Computed values

| compound | symmetry | method | donor level depth EC − ED (hydrogenic model) [meV] | effective Bohr radius of a hydrogenic donor [Å] | static relative permittivity εr screening a point charge |
|---|---|---|---|---|---|
| SrLaMgSbO6 | Pc, No. 7 | r²SCAN | 38.2 | 10.5 | 17.9 |